Simulation summary

| crystal | symmetry | method | formation energy [eV per atom] |
|---|---|---|---|
| HfZrTiS6 | P3m1 | PBE | -1.13 |